* KGeF3 (P21/m): r2SCAN+rVV10 V/N 18 Å3/atom
* Sc5Rh4Au (P4/mmm): r2SCAN meta-GGA V/N 17 Å3/atom
* lithiophorite (LiMn₃Al₂O₆(OH)₆): r2SCAN+U+rVV10 V/N 9 Å3/atom
* NASICON-type NaSn₂(PO₄)₃ (R3̄): r2SCAN meta-GGA formation energy relative to the convex hull 0.0 meV per atom, energy of cohesion 5.15 eV atom⁻¹, ρ_calc 3.80 g/cm³, ΔHf (incl. SOC) -2.266 eV atom⁻¹